{"formula": "AsCaFeO5", "sg": "C2/c", "xc": "r2SCAN meta-GGA", "net magnetic moment [μB per atom]": 0.00}
{"formula": "CrMoO7Sr", "sg": "Aem2", "xc": "r2SCAN meta-GGA", "net magnetic moment [μB per atom]": 0.00}